First-principles data

Q: What does r²SCAN give for Au4 Ba1 Ge2 (space group No. 12)?
A: The elastic constant C<sub>44</sub> is 6.9 GPa, the elastic constant C<sub>55</sub> is 46.2 GPa, the elastic constant C<sub>66</sub> is 42.1 GPa, the elastic constant C<sub>15</sub> is 1.3 GPa, the elastic constant C<sub>25</sub> is 3.7 GPa and the elastic constant C<sub>35</sub> is -3.5 GPa.

Q: What does r²SCAN give for La2CoCuC (space group P4/mmm)?
A: The elastic constant C<sub>11</sub> is 167 GPa, the elastic constant C<sub>12</sub> is 46.2 GPa, the elastic constant C<sub>13</sub> is 22.4 GPa, the elastic constant C<sub>33</sub> is 254 GPa, the elastic constant C<sub>44</sub> is 19.9 GPa and the elastic constant C<sub>66</sub> is 27.3 GPa.

Q: What does r²SCAN give for monoclinic dirubidium molybdate?
A: The elastic constant C<sub>44</sub> is 6.6 GPa, the elastic constant C<sub>55</sub> is 5.4 GPa, the elastic constant C<sub>66</sub> is 9.5 GPa, the elastic constant C<sub>15</sub> is 1.0 GPa, the elastic constant C<sub>25</sub> is 1.9 GPa and the elastic constant C<sub>35</sub> is 2.5 GPa.

Q: What does r²SCAN give for C3 Nb1 Ti5 (space group No. 12)?
A: The elastic constant C<sub>46</sub> is 11.2 GPa.